Simulation summary

| crystal | case | functional | remark | (+2/0) charge transition level above the VBM of amorphous HfO2 [eV] |
|---|---|---|---|---|
| V_O with 2 added H near the a-HfO2/a-SiO2 interface | at a depth of 0.3 Å in amorphous HfO2 from interface 1 | DFT-r2SCAN | one site in one model; the same calculation in HSE06 missed its lab check | 2.06 |